Simulation summary

## W3Mo2S10, neutral sulfur vacancy (V_S) (site 4 of 5) in a sheet, 30-atom cell
PBEsol results
ionisation energy: 5.75 eV

## KCeSe4 (P4/nbm, no. 125), (100) surface, 6.3 Å film
PBEsol results
ionisation energy: 4.10 eV

## Hg3STe2 (Cmc2_1, no. 36), (010) surface, 11.5 Å film
PBEsol results
ionisation energy: 5.09 eV

## CdZnS2, (110)-oriented film, about 10 Å thick ({21-30} on the underlying hexagonal axes)
r2SCAN results
ionisation energy: 6.08 eV

## CsLiCdO2 (P-1), (010) surface, 16.9 Å film
HSE06 results
ionisation energy: 4.32 eV

## Pb3SeTe2 (C2/c, no. 15), (010) surface, 13.4 Å film
LDA results
ionisation energy: 4.96 eV

## Cu2CdGeS4 (I-42m), (100) surface, 8.2 Å film
HSE06 results
ionisation energy: 6.37 eV

## Rb2NaRhBr6, (10-10)-oriented film, about 13 Å thick (on the ordered crystal's own axes), with K for the outermost Rb
PBEsol results
ionisation energy: 5.39 eV